First-principles data

Within ωB97M-V//ωB97X-D3(BJ), Cl atom loss from gaseous TeCl4 to form TeCl3 (remark: not checked against measurements) is found to have a bond dissociation energy at 0 K of 2.47 eV.

vapor-phase FeI(CO)3 splitting into neutral FeI(CO)2 and CO fragments was studied in B2GP-PLYP-D3(BJ)//ωB97X-D3(BJ) (remark: not checked against measurements; a ground state's spin is unsure), where its bond dissociation energy at 0 K equals 1.52 eV.

the gas-phase dissociation C7F8 → C7F7 (SMILES F[C](F)c1c(F)c(F)c(F)c(F)c1F) + F (parent molecule: octafluorotoluene) was studied in B2GP-PLYP-D3(BJ)//ωB97X-D3(BJ) (remark: not checked against measurements; spin-contaminated), where its bond dissociation energy at 0 K equals 5.12 eV.

Within B2GP-PLYP-D3(BJ)//ωB97X-D3(BJ), the gas-phase dissociation SiF2(OEt) → SiF2 + OEt (remark: not checked against measurements; a structure keeps a stray imaginary mode) is found to have a bond dissociation energy at 0 K of 2.92 eV.

Within B2GP-PLYP-D3(BJ)//ωB97X-D3(BJ), vapor-phase Ni(C2H4)(CO) splitting into neutral Ni(CO) and C2H4 fragments (remark: not checked against measurements) is found to have a bond dissociation energy at 0 K of 1.80 eV.

Within r2SCAN-D4//ωB97X-D3(BJ), the gas-phase dissociation SiF3(dmae) → SiF3 + dmae (dmae: 2-dimethylaminoethoxo) (remark: not checked against measurements) is found to have a bond dissociation energy at 0 K of 5.08 eV.

Within B2GP-PLYP-D3(BJ)//ωB97X-D3(BJ), the gas-phase dissociation TaCl4(NEtMe) → TaCl3(NEtMe) + Cl (remark: not checked against measurements) is found to have a bond dissociation energy at 0 K of 3.90 eV.

Cl atom loss from gaseous TaF2Cl2 to form TaF2Cl was studied in ωB97M-V//ωB97X-D3(BJ) (remark: not checked against measurements), where its bond dissociation energy at 0 K equals 4.17 eV.

Br atom loss from gaseous NiClBr to form NiCl was studied in ωB97M-V//ωB97X-D3(BJ) (remark: not checked against measurements; an electronic state is unsure), where its bond dissociation energy at 0 K equals 3.10 eV.

Within r2SCAN-D4//ωB97X-D3(BJ), the gas-phase dissociation Ge2H4 → GeH2GeH + H (parent molecule: digermene) (remark: not checked against measurements) is found to have a bond dissociation energy at 0 K of 2.80 eV.

Within r2SCAN-D4//ωB97X-D3(BJ), vapor-phase Ru(C4H6)(CO) splitting into neutral Ru(C4H6) and CO fragments (ligand: butadiene) (remark: not checked against measurements) is found to have a bond dissociation energy at 0 K of 2.66 eV.

Within B2GP-PLYP-D3(BJ)//ωB97X-D3(BJ), O atom loss from gaseous Mo(O)H2 to form MoH2 (remark: not checked against measurements) is found to have a bond dissociation energy at 0 K of 6.64 eV.

Within CCSD(T)//ωB97X-D3(BJ), Cl atom loss from gaseous ZrCl(OH) to form Zr(OH) (remark: not checked against measurements; a ground state's spin is unsure) is found to have a bond dissociation energy at 0 K of 5.03 eV.

the gas-phase dissociation AlF3(SMe2) → AlF3 + Me2S was studied in ωB97M-V//ωB97X-D3(BJ) (remark: not checked against measurements), where its bond dissociation energy at 0 K equals 1.27 eV.

Within r2SCAN-D4//ωB97X-D3(BJ), O atom loss from gaseous RhO3 to form RhO2 (remark: not checked against measurements; the double hybrid and the other functionals disagree) is found to have a bond dissociation energy at 0 K of 3.74 eV.

the gas-phase dissociation MoOCl(OMe) → MoOCl + OCH3 was studied in CCSD(T)//ωB97X-D3(BJ) (remark: not checked against measurements; some of this molecule's thresholds have a large triples correction), where its bond dissociation energy at 0 K equals 4.14 eV.

O atom loss from gaseous HfOF to form HfF was studied in CCSD(T)//ωB97X-D3(BJ) (remark: not checked against measurements), where its bond dissociation energy at 0 K equals 7.21 eV.

Within PBE0-D3(BJ)//ωB97X-D3(BJ), the gas-phase dissociation CoHCl → CoCl + H (remark: not checked against measurements) is found to have a bond dissociation energy at 0 K of 2.65 eV.

Within B2GP-PLYP-D3(BJ)//ωB97X-D3(BJ), the gas-phase dissociation Sn(OMe) → Sn + OCH3 (remark: not checked against measurements; an atom's spin-orbit lowering may be too small) is found to have a bond dissociation energy at 0 K of 3.19 eV.

Cl atom loss from gaseous HfCl4(C2H4) to form HfCl3(C2H4) was studied in r2SCAN-D4//ωB97X-D3(BJ) (remark: not checked against measurements), where its bond dissociation energy at 0 K equals 4.02 eV.

the gas-phase dissociation HfF4(PMe3) → HfF4 + PMe3 was studied in B2GP-PLYP-D3(BJ)//ωB97X-D3(BJ) (remark: not checked against measurements), where its bond dissociation energy at 0 K equals 1.03 eV.

the gas-phase dissociation Re(OMe) → Re + OCH3 was studied in ωB97M-V//ωB97X-D3(BJ) (remark: not checked against measurements), where its bond dissociation energy at 0 K equals 2.74 eV.

the gas-phase dissociation In(vinyl) → In + C2H3 was studied in CCSD(T)//ωB97X-D3(BJ) (remark: not checked against measurements), where its bond dissociation energy at 0 K equals 2.58 eV.

Within CCSD(T)//ωB97X-D3(BJ), O atom loss from gaseous NbOBr3 to form NbBr3 (remark: not checked against measurements; some of this molecule's thresholds have a large triples correction) is found to have a bond dissociation energy at 0 K of 7.64 eV.

Within r2SCAN-D4//ωB97X-D3(BJ), H atom loss from gaseous (CH2SiH3)2 to form SiH3CH2CH2SiH2 (parent molecule: 1,4-disilabutane) (remark: not checked against measurements) is found to have a bond dissociation energy at 0 K of 3.72 eV.

Within B2GP-PLYP-D3(BJ)//ωB97X-D3(BJ), the gas-phase dissociation TaF5(py) → TaF4(py) + F (py: pyridine) (remark: not checked against measurements) is found to have a bond dissociation energy at 0 K of 6.36 eV.

F atom loss from gaseous SiF3(OH) to form SiF2(OH) was studied in PBE0-D3(BJ)//ωB97X-D3(BJ) (remark: not checked against measurements), where its bond dissociation energy at 0 K equals 6.76 eV.

Within r2SCAN-D4//ωB97X-D3(BJ), the gas-phase dissociation GaOBr → GaBr + O (remark: not checked against measurements) is found to have a bond dissociation energy at 0 K of 3.30 eV.

Within B2GP-PLYP-D3(BJ)//ωB97X-D3(BJ), the gas-phase dissociation 4-FC6H4NH2 → C6H4F (SMILES Fc1cc[c]cc1) + NH2 (parent molecule: 4-fluoroaniline) (remark: not checked against measurements) is found to have a bond dissociation energy at 0 K of 4.41 eV.

Within CCSD(T)//ωB97X-D3(BJ), the gas-phase dissociation Ta(SH)3 → Ta(SH)2 + SH (remark: not checked against measurements; a ground state's spin is unsure; the neutral has a lower form) is found to have a bond dissociation energy at 0 K of 3.87 eV.

Within ωB97M-V//ωB97X-D3(BJ), H atom loss from gaseous CoH2F to form CoHF (remark: not checked against measurements; a ground state's spin is unsure; a species has a lower, rearranged form) is found to have a bond dissociation energy at 0 K of 0.70 eV.

Within CCSD(T)//ωB97X-D3(BJ), the gas-phase dissociation C2F5Br → CF2BrCF2 + F (parent molecule: bromopentafluoroethane) (remark: not checked against measurements) is found to have a bond dissociation energy at 0 K of 5.29 eV.